1. YVB4 (Pbam): r²SCAN volume 10 Å³/atom
2. Rb2TiTeO6 (R3), temperature: 300, carriers: holes, doping: 19: r²SCAN ratio of the best axis's peak power factor with holes at 300 K by AMSET to the worst axis's at that doping 1.1, peak figure of merit with holes at 300 K for an assumed lattice 0.09, holes' deformation potential 2.2 eV, electronic permittivity, as AMSET was given it 3.4, static permittivity, as AMSET was given it 9.6, polar phonon's effective energy 45 meV
3. Ag3SbTe3 (R3c), (11-20) surface: r2SCAN+rVV10 surface energy 0.4 J/m2
4. LiLa2Te3 (Immm): r2SCAN+rVV10 magnetic moment 0.0 μB/atom
5. PdPS(100) (Pbcn): r2SCAN+rVV10 surface energy 0.2 J/m2
6. SiSe (Pnma): AMSET without the carriers' screening of phonons (r2SCAN's bands fitted to HSE06's, with spin-orbit coupling) Seebeck coefficient with 10¹⁹ holes per cm³ at 600 K by AMSET 319 μV/K, rate at which polar phonons scatter holes in the pure crystal at 600 K 62.4 per ps, share of polar phonons in the pure crystal's scattering of holes at 600 K 61 %, conductivity with 10¹⁹ holes per cm³ at 600 K by AMSET 40 S/cm
7. KPt2(311) (Fd-3m): r²SCAN work function 3.5 eV
8. Sc2Pd3Si2 (Pbam): r²SCAN volume 16 Å³/atom
9. MgCd2O3(01-12) (P-3m1): r²SCAN surface energy 0.8 J/m2
10. AgAlBr4 (P-42c): a photodiode's simulation (drift-diffusion, with HSE06's gap and AMSET on r2SCAN's bands) bandwidth-efficiency product 0.00 GHz, quantum efficiency at 355 nm 0.00 %
11. RbBiTe2 (R-3m): strained cells' stresses (r2SCAN+rVV10) longitudinal modulus, as AMSET was given it 52 GPa
12. LuNb2B4 (Immm): r²SCAN formation energy -0.8 eV/atom